## CdZnSb3As (space group P21/c)
r2SCAN's bands fitted to HSE06's (with spin-orbit coupling) results
E_CBM − E_VBM of the bands used (HSE06+SOC): 0.81 eV

## Si3C2S2 (space group P-4m2)
r2SCAN+D4 results
total magnetic moment per atom: 0.00 μB/atom

## PaB12 (space group Fm-3m), gap: HSE06, wavelength: 385, period: 100, width: 30, height: 150
Meep, on r2SCAN results
wire-grid polarizer extinction ratio at 385 nm: 40.2 dB
wire-grid transmittance T at λ = 385 nm: 65 %

## Sc5Zr3N8 (space group R-3m)
linear response in r2SCAN results
EPC constant λ: 0.37

## Mg4HfS6 (space group C2/m)
HSE06 hybrid DFT results
calculated bandgap: 3.06 eV

## RbLi6SbO6 (space group R-3m)
HSE06 hybrid DFT results
calculated smallest direct gap: 5.21 eV

## Sn5Te6 (space group R-3m), start: r²SCAN
G₀W₀@r2SCAN results
G0W0 quasiparticle lifetime of electrons 2 eV above the Fermi level: 12.9 fs
G0W0 electron inelastic mean free path at 2 eV: 4.7 nm
G0W0 hole lifetime at 2 eV: 4.7 fs
inelastic mean free path (IMFP) of 2 eV holes from G₀W₀: 2.5 nm
G0W0 electron inelastic mean free path at 5 eV: 1.5 nm

## Co2Al3 (space group I4/mmm)
r2SCAN meta-GGA results
modulus of elasticity in shear: 101 GPa
modulus of elasticity in tension: 250 GPa

## ThMo2Ge2 (space group Imma)
r2SCAN meta-GGA results
formation energy per atom: -0.32 eV atom⁻¹

## Al3CrS6 (space group R3), (01-15) facet
r2SCAN meta-GGA results
γ_surf: 0.63 J/m2

## Tl5VO5 (space group P1), ISPIN = 1
r2SCAN+rVV10 results
modulus of elasticity in shear: 9.2 GPa
modulus of elasticity in tension: 25 GPa

## Co2Al4O9 (space group P-3c1), start: r²SCAN
G₀W₀@r2SCAN results
lowest direct r2SCAN+G0W0 bandgap: 3.50 eV
r2SCAN-based G0W0 direct–fundamental gap difference: 0.00 eV

## NH4In4I5 (space group Cmm2)
r2SCAN+rVV10 results
V/N: 27.2 Å³ per atom

## spinel MnRh2O4, (310) facet
r2SCAN+U results
γ_surf: 1.81 J/m2

## TlBi3Te2I6 (space group R-3m)
r2SCAN+rVV10 results
modulus of elasticity in shear: 6 GPa
modulus of elasticity in tension: 15 GPa

## Al2Si2O7 (space group P2_1/c), (100) facet
r2SCAN meta-GGA results
γ_surf: 0.80 J/m2